Simulation summary

PBEsol gives SrPb5Te6 (C2/m, #12) (ε_biax = +3% in the (001) plane) a conduction-band effective mass of 0.18 m_0.
PBEsol gives Mg2BeS2Te (Cmc21, #36) a conduction-band effective mass of 0.23 m_0.
HSE06 predicts that ZnCd3TeSe3 (R3m, #160) has a conduction-band effective mass of 0.11 m_0.
r²SCAN+rVV10 predicts that Cd3STe2 (Imm2, #44) (ε_biax = -2% in the (001) plane) has a conduction-band effective mass of 0.10 m_0.